compound & symmetry & system & method & remark & result & measured \\
\hline
NdAuPb & P6$_3$/mmc, hexagonal & - & r2SCAN+D3(BJ) & doubtful: it includes the strain energy of another functional's geometry & formation energy from the elements -0.68 eV per atom & - \\
ScTaInC & P-6m2, hexagonal & P-6m2 ordering, 0% unlike pairs & SCAN & doubtful: it includes the strain energy of another functional's geometry & formation energy from the elements -0.55 eV per atom & - \\
KLaHf$_2$O$_6$ & Fm-3m, cubic & - & MACE-MPA-0 (machine-learned potential) & - & formation energy from the elements -3.37 eV per atom & - \\
NbReS$_2$Te$_2$ & P-6m2, hexagonal & - & r2SCAN+rVV10 & - & density of states within about 0.2 eV of the Fermi energy 0.982 states/eV per atom & - \\
PtNi3Ti2Si2 & Pm & - & DFT-PBE & - & cell parameter a 4.750 Å; b lattice parameter 4.056 Å; c 5.506 Å; density 8.233 g cm⁻³; mean NN distance 2.446 Å; angle between the a and c axes of the conventional cell 96.03 deg & - \\
TiIr3O8 & P2/m & +3% uniaxial strain along [001] & DFT (LDA) & - & computed electronic band gap 0.00 eV & - \\
spinel manganese thiochromite & Fd-3m, cubic & - & LDA+U & not the ground state & magnetization M 1.57 μB per atom & saturation moment per atom = 0.171 μB (spinel, 1.5 K, extrapolated to zero field, magnetization) \\
PbTiO$_3$ (PTO) & P4mm, tetragonal & - & DFT (LDA) & doubtful: it includes the strain energy of another functional's geometry & relative total energy (Pm-3m phase taken as zero) -11.21 meV per atom & - \\
Ni$_2$GaAs & Pmc2$_1$, orthorhombic & (001)-plane biaxial strain: +2% & DFT-PBEsol & - & cell parameter a 3.591 Å; b lattice parameter 5.794 Å; c 5.169 Å; density 8.093 g cm⁻³; mean NN distance 2.338 Å; minimum first-shell distance around Ga 2.374 Å & - \\
Pb$_2$AsNbO$_6$ & Amm2, orthorhombic & - & MACE-MPA-0 (machine-learned potential) & doubtful: it relaxed to a cell whose proportions differ from the given one's by over 8% & lowest q = 0 optical phonon frequency ν$_{opt}$ (minus sign if imaginary) -105.2 1/cm & - \\
HfTa$_3$O$_8$ & P4/mmm, tetragonal & - & PBE+rVV10L+U & doubtful & density of states within about 0.4 eV of the Fermi energy 0.746 states/eV per atom & - \\
Al$_3$V$_3$As$_8$ & R3, rhombohedral & - & DFT-PBEsol & - & formation energy from the elements 0.11 eV per atom & - \\
ScMnNi4In2 & R-3m & -1.5% biaxial strain in the (0001) plane & DFT-PBE & - & out-of-plane strain normal to (0001) 1.069 % & - \\
BiSbSe2Te & R3m & - & LAK & - & directional harmonic mean hole mass ⟨1/m$_h$*⟩⁻¹ 0.126 m0 & - \\
Ge$_2$Ga$_2$O$_5$ & P-3m1, trigonal & - & hybrid DFT (HSE06) & - & computed electronic band gap 1.38 eV & - \\
Ge$_5$Sn & P2/m, monoclinic & (001) biaxial strain, ε$_∥$ = +2.4%, ε$_⊥$ = 0 & GFN1-xTB (tight binding) & - & elastic strain energy 13.02 meV per atom; average in-plane stress (σ$_{xx}$ + σ$_{yy}$)/2 (tensile > 0) 3.235 GPa & - \\